Calculated properties

InAl3As4 (indium aluminum arsenide) in P-43m, (110) face, As termination above 2 Al, from the bulk band edges | HSE06 hybrid DFT | ionization potential: 5.7 eV
CaCTeO5 in Pbca, (010) surface, ending in O over Ca, from the bulk band edges | HSE06 hybrid DFT | ionization potential: 7.5 eV
(100)-oriented RuSbTe surface in P21, SbTe termination above 2 Ru, from the bulk band edges | r2SCAN meta-GGA | ionization potential: 4.9 eV
half-Heusler ScNiSb in F-43m, (110) surface, ending in ScNiSb over ScNiSb, from the bulk band edges | r2SCAN meta-GGA | ionization potential: 4.0 eV
GaAl3N4 in P-43m, (110) surface, ending in GaAlN2 over Al2N2, from the bulk band edges | r2SCAN meta-GGA | ionization potential: 6.4 eV
skippenite (Bi2TeSe2), (01-111) face, Se termination above Bi and Te, from the bulk band edges | r2SCAN+rVV10 | ionization potential: 5.3 eV
(110)-oriented Na3VOS3 surface in Cmc21, NaS termination above Na, from the bulk band edges | HSE06 hybrid DFT | ionization potential: 6.0 eV
Ba2CaF6 (barium calcium fluoride) in Immm, (013) face, F termination above 2 F, from the bulk band edges | r2SCAN meta-GGA | ionization potential: 7.8 eV
(110)-oriented orthorhombic La2Ti2O7 surface in Cmc21, O termination above Ti and O, from the bulk band edges | r2SCAN meta-GGA | ionization potential: 6.2 eV
KSmF4 (potassium samarium fluoride) in Pnma, (001) face, K termination above F, from the bulk band edges | HSE06 hybrid DFT (remark: 4f levels left out) | ionization potential: 8.1 eV
(100)-oriented Y3Si6N11 surface in P4bm, N termination above Si, from the bulk band edges | HSE06 hybrid DFT | ionization potential: 5.7 eV
Ir3Si5 (iridium silicide) in P21/c, (010) face, a half-occupied layer of Ir2Si2 termination above Si, 2 Ir, Si, Si, 2 Si, 2 Ir, Si, Si, Ir, 2 Si, 2 Si, Ir, Si, Si, 2 Ir, 2 Si, Si, Si, 2 Ir, Si, Ir2Si2 and Si, from the bulk band edges | r2SCAN meta-GGA | ionization potential: 4.8 eV
Cu2GaBSe4 in I-4, (102) surface, ending in Se over Cu2GaBSe2, from the bulk band edges | HSE06 hybrid DFT | ionization potential: 5.7 eV
La3AgSnS7 (lanthanum silver tin sulfide) in P63, (10-10) face, S termination above S and La, from the bulk band edges | HSE06 hybrid DFT | ionization potential: 6.3 eV
ZrS3 (zirconium sulfide) in Cmcm, (170) face, S termination above S, Zr, S, S, S, S, Zr, S and Zr, from the bulk band edges | HSE06 hybrid DFT | ionization potential: 6.3 eV
(103)-oriented Cu2MgSiSe4 surface in I-42m, Se termination above Si, from the bulk band edges | r2SCAN meta-GGA | ionization potential: 5.2 eV
CaCo2F6 (calcium cobalt fluoride) in P-31m, (10-11) face, F termination above F and Co, from the bulk band edges | HSE06 hybrid DFT | ionization potential: 7.4 eV
(010)-oriented KC6O3NH2Cl2 surface in P-1, O termination above H, from the bulk band edges | r2SCAN+rVV10 | ionization potential: 5.5 eV
CsCO2N6 in P21/c, (010) surface, ending in O over CsN, from the bulk band edges | r2SCAN meta-GGA | ionization potential: 6.4 eV
Mg14CdZnO16 in Pmmm, (001) surface, ending in Mg4O4 over Mg4O4 and Mg4O4, from the bulk band edges | HSE06 hybrid DFT | ionization potential: 4.7 eV
La2Ti4O11 (lanthanum titanium oxide) in C2/c, (10-1) face, O termination above O and La, from the bulk band edges | r2SCAN meta-GGA | ionization potential: 7.2 eV
HgCdTe2 (mercury cadmium telluride) in P3m1, (10-10) face, a half-occupied layer of HgTe termination above CdTe, from the bulk band edges | r2SCAN+rVV10 | ionization potential: 5.2 eV
Ru2HfSi (ruthenium hafnium silicide) in Fm-3m, (111) face, a half-occupied layer of Ru termination above Si, from the bulk band edges | HSE06 hybrid DFT | ionization potential: 4.4 eV
Ca5Sn2As6 in Pbam, (010) surface, ending in Ca over As, from the bulk band edges | r2SCAN+rVV10 | ionization potential: 2.6 eV